Computed values

BaPbTi2O6 (I4mm), gap: HSE06, wavelength: 215, period: 87, width: 26, height: 130
functional: r2SCAN with the gap of HSE06, with independent particles
refractive index n of the film at 215 nm: 3.12
film extinction coefficient at 215 nm: 1.29